Compound, System, Theory, Remark, Stable charge with the Fermi level at the VBM of 4H-SiC [e], Stable charge with the Fermi level at the CBM of 4H-SiC [e]
H_i near SiO2/4H-SiC on the polar (0001) and (0001̄) faces (model 3), "5.0 Å into the amorphous SiO2 from interface 1, the Si face, (0001), of 4H-SiC against SiO2, bonded to 1 O at charge +1, bonded to 1 Si at charge -1", HSE06, one site in one model; shallow levels aren't counted, 1, -1